DFT results

## ZrNbN (110) surface (P4/nmm), 9.3-Å-thick slab
HSE12s results
remark: doubtful: it includes the strain energy of another functional's geometry
surface energy: 1.97 J/m2

## GaAlAsSb (Pmc21), (110) surface, 14.4 Å film
r2SCAN meta-GGA results
surface energy: 0.54 J/m2